Calculations on Zn-doped Σ13 (510)[001] symmetric tilt grain boundary in bcc Mo (solute on the roomiest Mo site, 0.76 nm² of boundary per solute atom) with DFT-r2SCAN (remark: this method missed its lab check) yield an E$_{seg}$ relative to a substitutional site in bulk Mo (negative if bound) of -0.27 eV.